Simulation summary

When BuPO3H2 adsorbed on bare α-MoO3(010) (coverage 0.77 per nm², intact) is calculated with r2SCAN+rVV10, the shortest adsorbate–surface O–Mo distance is 2.22 Å, the closest H···O hydrogen-bonding contact from adsorbate O-H to the acceptor O is 1.72 Å, the maximum adsorption-induced P–O bond length change is 0.054 Å and the maximum adsorption-induced O–H bond length change is 0.017 Å. We ran rev-vdW-DF2 on atomic O adsorbed on Mo(110) precovered with 8.9 Cl per nm² (1.12 nm² cell) (remark: the layer rearranges into a higher form than its reference, and a lower one may exist) and found that its shortest O-Mo distance (adsorbate O, surface Mo) is 2.01 Å. We ran vdW-DF2 on BuOH adsorbed on bare β-Mo2N(001) (coverage 0.69 per nm², intact) (remark: the surface is metastable, as it has a lower form) and found that its shortest adsorbate–surface O–Mo distance is 2.34 Å. When adsorbed OH on an isolated S-deficient MoS2 monolayer, one out of every 16 upper-face S atoms being absent (coverage 0.72 per nm², intact) is calculated with r2SCAN+rVV10, the shortest adsorbate–surface O–Mo distance is 2.14 Å and the maximum adsorption-induced O–H bond length change is -0.003 Å. We ran rev-vdW-DF2 on CH3OH adsorbed on Si-terminated Mo3Si(110) and found that its shortest O-Mo distance (adsorbate O, surface Mo) is 2.33 Å, its intramolecular C–H bond length of the adsorbed species is 1.10 Å, its intramolecular C–O bond length of the adsorbed species is 1.45 Å and its intramolecular O–H bond length of the adsorbed species is 0.98 Å.